Computed values

Task: estimate the DFT-r2SCAN result for BaCaGa2 (space group Cmcm).
Answer: interband contribution to ε2 at 3 eV 5.9 and interband contribution to ε2 at 5 eV 5.6

Q: What does DFT-r2SCAN give for orthorhombic tantalum hemicarbide (space group #60)?
A: The 11 component of the elastic stiffness tensor in Voigt notation is 501 GPa, the 12 component of the elastic stiffness tensor in Voigt notation is 199 GPa, the 13 component of the elastic stiffness tensor in Voigt notation is 161 GPa, the 22 component of the elastic stiffness tensor in Voigt notation is 438 GPa, the 23 component of the elastic stiffness tensor in Voigt notation is 201 GPa and the 33 component of the elastic stiffness tensor in Voigt notation is 474 GPa.

Task: estimate the r2SCAN+rVV10 result for rhombohedral Rb4AgPu3S8 (space group #166).
Answer: spontaneous magnetization 0.35 T and DOS spin polarization at EF 100 %

Task: estimate the DFT-r2SCAN result for tetragonal AgBiMo4O14 (space group #79).
Answer: calculated density 4.65 g/cc

Task: estimate the DFT-r2SCAN result for Sr6Au(CN2)2N3 (space group P21212).
Answer: VB1–VB2 splitting 0.00 eV

Q: What does DFT-r2SCAN give for the 193Ir Mössbauer resonance in monoclinic Ni4Rh3Ir2 (space group #12)?
A: The δ(Ir) relative to metallic Ir is 0.79 mm/s.

Task: estimate the DFT-r2SCAN result for hexagonal InNbS2 (space group #194).
Answer: real permittivity ε′ at 633 nm 8.6 and ε2 at 633 nm 9.7

Task: estimate the DFT-r2SCAN result for hexagonal Sr2Au3Zn6 (space group #189).
Answer: plasma frequency 4.79 eV, RMS Fermi velocity 6.79 ×10⁵ m/s, figure of merit ρ0λ 15.5 ×10⁻¹⁶ Ω m², lowest free-carrier plasma energy 4.34 eV, max. plasma freq. 5.58 eV and best-axis ρλ 11.2 ×10⁻¹⁶ Ω m²

Task: estimate the r2SCAN+U result for trigonal BiCoRuO6 (space group #149).
Answer: λ_dip (reflectance) 490 nm and R at the reflectance dip 20 %

Q: What does r2SCAN+rVV10 give for C6H8CoO4 (space group C2/c)?
A: The mh* (∥ c) is 1.9 m_e.

Q: What does DFT-r2SCAN give for tetragonal CaPt2Zn4 (space group #136)?
A: The L* value is 82, the CIELAB a* (+ red, − green) is -1, the colour coordinate b* is 10 and the CIELAB chroma C* is 10.

Task: estimate the r2SCAN+U result for VH2P3O10 (space group P21/c).
Answer: spin splitting between the valence band edges 2.17 eV and absolute difference between majority- and minority-spin CBM energies 1.28 eV

Task: estimate the DFT-r2SCAN result for monoclinic Y2WCrSi2C (space group #8).
Answer: Y 4d partial density of states at the Fermi level per eV per Y atom 0.29, W 5d partial density of states at the Fermi level per eV per W atom 0.32, Cr 3d partial density of states at the Fermi level per eV per Cr atom 0.69, Si 3p partial density of states at the Fermi level per eV per Si atom 0.068 and C 2p partial density of states at the Fermi level per eV per C atom 0.053

Task: estimate the DFT-r2SCAN result for triclinic SrSbF7 (space group #2).
Answer: m*_DOS (electrons) 0.93 m_e, conduction band effective density of states Nc at 300 K 2.3e+19 cm⁻³, energy offset of the second conduction band from the first 0.81 eV, hole eff. mass 3.4 m_e, density-of-states mass md* for holes 10 m_e and effective density of states at the valence band edge at 300 K 8.5e+20 cm⁻³

Q: What does DFT-r2SCAN give for Ti6RuBi2 (space group P-62m)?
A: The total magnetic moment per atom is 0.00 μB per atom.

Q: What does DFT-r2SCAN give for tetragonal BaPd8P4 (space group #87)?
A: The 11 component of the elastic stiffness tensor in Voigt notation is 174 GPa, the 12 component of the elastic stiffness tensor in Voigt notation is 131 GPa, the 13 component of the elastic stiffness tensor in Voigt notation is 108 GPa, the 33 component of the elastic stiffness tensor in Voigt notation is 165 GPa, the 44 component of the elastic stiffness tensor in Voigt notation is 41.1 GPa and the 66 component of the elastic stiffness tensor in Voigt notation is 30.7 GPa.

Q: What does r2SCAN+rVV10 give for monoclinic Tl3CuTe2Se6 (space group #12)?
A: The shortest Cu–Se bond length is 2.66 angstrom, the shortest Te–Se bond length is 2.82 angstrom and the shortest Tl–Se bond length is 3.15 angstrom.

Task: estimate the DFT-r2SCAN result for monoclinic Rb3Cu5O4 (space group #14).
Answer: VB1–VB2 splitting 0.00 eV

Task: estimate the DFT-r2SCAN result for Er2FeC4 (space group Ibam).
Answer: largest local spin moment inside an atomic sphere, neglecting 4f moments 0.50 Bohr magnetons

Q: What does DFT-r2SCAN give for Mn3Rh4Al (space group Pmmm)?
A: The resistivity × MFP, worst axis is 99.5 ×10⁻¹⁶ Ω m².

Task: estimate the r2SCAN+rVV10 result for tetragonal Rb3Sn2I5Cl2 (space group #139).
Answer: shortest Sn–Cl bond length 2.65 angstrom, shortest Sn–I bond length 3.09 angstrom, shortest Rb–Cl bond length 3.14 angstrom and shortest Rb–I bond length 3.78 angstrom

Task: estimate the DFT-r2SCAN result for tetragonal La2MgPt3Si4 (space group #115) (remark: metallic, and in good metals electrons carry most of the heat).
Answer: bulk modulus divided by modulus of rigidity 2.02, vl 4.94 km s⁻¹, transverse elastic wave velocity vt 2.70 km s⁻¹, mean acoustic wave velocity 3.01 km s⁻¹, θD 336 K and amorphous limit of the lattice thermal conductivity 0.81 W/(m·K)

Q: What does DFT-r2SCAN give for tetragonal NaAmO2 (space group #141)?
A: The reflectance at a wavelength of 450 nm is 11 %, the reflectance at a wavelength of 550 nm is 7 %, the reflectance at a wavelength of 633 nm is 3 % and the reflectance at a wavelength of 650 nm is 2 %.

Task: estimate the DFT-HSE06 result for Pd8In2Te (space group P4/mmm).
Answer: calculated Eg (with SOC) 0.00 eV